{"compound": "quartz (SiO2)", "space_group": "#154", "system": "pair made of a vacant O site and a Zr-on-Si substitution, charge -1, spin 1/2, about C1 symmetry, nucleus: Zr with 3 O at 1.98 to 2.01 Å, part of the defect and with the most spin", "method": "r2SCAN on HSE06 geometries", "site spin magnetisation (Voronoi-cell integration) [electrons]": 0.619}